Calculated properties

Compound	Case	Theory	Remark	Result
a-Ta₃N₅	reaction Ta-N + H2 → Ta-H + H-N of one molecule with one Ta-N bond, at one 2.01 Å bond picked as typical, with the attacked Ta bonded to 6 N, and the leaving N to 4 Ta at angles of 87°, 94° and 152° to the bond, with the molecule beside it, before it reacts	r2SCAN+rVV10	a learned potential made the glass	Bader charge of the attacked Ta 2.51 e; Bader charge of the leaving N -1.52 e; Bader charge of the molecule's attacking H -0.04 e; Bader charge of the transferred H 0.00 e
a-GeO₂	reaction Ge-O + NH3 → Ge-NH2 + H-O of one molecule with one Ge-O bond, representative site, bond 1.76 Å, attacked Ge O-coordinated at 1.74, 1.75, 1.76 and 1.77 Å, leaving O 2×Ge at 126° to the bond	rev-vdW-DF2 on r2SCAN+rVV10 geometries	barely checked against measurements; a learned potential made the glass; other bonds change too; probably about 0.2 eV too low, to judge by coupled cluster on molecules; the highest of 2 saddles; includes the molecule's move from another atom, where it may react more easily; the attacked bond doesn't fully break; a higher saddle may lie on the way	activation barrier (from the molecule's lowest state beside the bond) 1.69 eV
amorphous InGaZnO₄ slab bearing 6.9 OH per square nanometer of surface	band of the Si-H stretch of SiH2 bonded to N and O (the higher in wavenumber of 2 such; one mode per cell) at the reacting site before the step O-H* + O-SiH2(NEt2)* → (O)2SiH2* + HNEt2 (earlier: SiH2(NEt2)2 binds at O-H and loses NEt2 as HNEt2), supercell cross-section 1.2 nm²	rev-vdW-DF2	not checked against measurements; one small patch, and a learned potential made the glass	infrared intensity (per cell, field normal to the surface) 0.9 km/mol
amorphous In-Ga oxide (In:Ga = 2:1)	O atom (bonded to 3 In and 1 Ga at 1.96 to 2.34 Å), defect-free, quenched sample 8	HSE06 on r2SCAN geometries	such values missed their lab check; a learned potential made the glass	quadrupole coupling C_Q of ¹⁷O 3.17 MHz
free-standing SnO₂(110) thin film (rutile, P42/mnm, 6 cation layers)	2x1 cell, bare film, Ge-doped at 1 Sn sites, cell area 43 Å², dopants in the central layers	r2SCAN+rVV10	not checked against measurements	solution energy (taking up rutile GeO2 and giving off rutile SnO2) 0.563 eV per Ge; magnitude of the change on doping in the vacuum-level step 0.08 eV
oxidative addition Pt(CH₂CHCH₂)₂(g) + CH₃CH₂I(g) → Pt(CH₂CHCH₂)₂(C₂H₅)I(g)	-	ωB97M-V//ωB97X-D3(BJ)	this method missed its lab check on activation energies; backside and radical paths weren't searched	activation enthalpy at 298 K (from separated reactants, singlet path) 129.7 kJ/mol
Ti diffusion along the coincidence interface of Rh(111) with Si-terminated 3C-SiC(111)	coincidence-site match of 4:3 surface cells, θ = 30°, SiC strain 0.7%, 0.7%	RPBE	the same calculation in r2SCAN missed its lab check; an idealized interface	segregation energy from its most stable site in bulk Rh (negative if bound) -0.11 eV
a single Mn adatom on Au(111)	-	transition-state theory on PBEsol with r2SCAN+rVV10's prefactor	the same calculation in r2SCAN+rVV10 missed its lab check on barriers; only a scale, as the barrier is under 3 kT	rate per path of hopping in the easiest direction (100 °C) 2e+11 s⁻¹; rate per path of hopping in the easiest direction (250 °C) 4.1e+11 s⁻¹; rate per path of hopping in the easiest direction (400 °C) 6.1e+11 s⁻¹